DFT results

r2SCAN+D3(BJ) run on Pt2HfS2Se4 in P3m1, #156, at a pressure of 1.5 GPa finished: volume per atom = 21 Å³/atom
MACE-MPA-0 (machine-learned potential) run on Cd2Ba in Imma, #74 finished: volume per atom = 33 Å³/atom
r2SCAN meta-GGA run on BiLaMg2O6 in R3, #146, ordering with R3 symmetry, 62% of pairs unlike finished: volume per atom = 13 Å³/atom
SevenNet-0 (machine-learned potential) run on Zn3CdGe4As6Sb2 in P1 finished: volume per atom = 25 Å³/atom
DFT (PBEsol) run on AuLiH2S2 in Pm, #6, at a pressure of 3 GPa finished: volume per atom = 14 Å³/atom
DFT (PBEsol) run on Hf2P3 in Cmcm, #63 finished: volume per atom = 17 Å³/atom
DFT (PBEsol) run on PtCoZr2Si2 in C2/m, #12 finished: volume per atom = 15 Å³/atom
HSE06 hybrid DFT run on RuTiSrBaO6 in F-43m, #216 finished: volume per atom = 12 Å³/atom
DFT (PBEsol) run on Cd3In4 in R-3m, #166, at a pressure of 4.5 GPa finished: volume per atom = 22 Å³/atom
PBEsol+D3(BJ) run on cubic Mg2Ge finished: volume per atom = 21 Å³/atom
DFT (PBEsol) run on Mo3Al in Fm-3m, #225 finished: volume per atom = 15 Å³/atom
DFT (PBEsol) run on Al2ZnCu3 in Imma, #74, -3.6% isotropic strain within the (001) plane finished: volume per atom = 12 Å³/atom
WC run on InBPAs in R3m, #160 finished: volume per atom = 18 Å³/atom
DFT (PBEsol) run on Ta2NaLiS6 in Amm2, #38 finished: volume per atom = 29 Å³/atom
rVV10 run on V2PtS6 in C2/m, #12, at a pressure of 3 GPa finished: volume per atom = 17 Å³/atom
DFT (PBEsol) run on ordered Sr1.5Ca1.5Zn in P2/m, #10 finished: volume per atom = 35 Å³/atom
EAM (force field) run on PdTi5 in P4/mmm, #123, +1.6% uniaxial strain parallel to [001] finished: volume per atom = 18 Å³/atom
DFT (PBEsol) run on KReBr6 in R-3, -2% biaxial strain in the (0001) plane finished: volume per atom = 31 Å³/atom
PET-OMat-S (machine-learned potential) run on HfTa2TiO8 in P2/m finished: volume per atom = 12 Å³/atom
r2SCAN meta-GGA run on HgCa2O2Br2 in C2/m, #12 finished: volume per atom = 21 Å³/atom
r2SCAN meta-GGA run on Cu2In2Se2TeS in P1 finished: volume per atom = 25 Å³/atom
r2SCAN meta-GGA run on AlIn4Mg4 in Cm, #8 finished: volume per atom = 22 Å³/atom
Stillinger-Weber (force field) run on Zn4SSe2Te in Pmm2, #25, at a pressure of 2 GPa finished: volume per atom = 23 Å³/atom
GFN1-xTB (tight binding) run on Al5InAs3P3 in P3m1, #156, at a pressure of 6 GPa finished: volume per atom = 21 Å³/atom